First-principles data

At the BEEF-vdW level, a (11-20)-oriented Ge3SeTe2 surface [P3m1] (thickness t = 6.1 Å) shows an ionisation energy of 5.2 eV.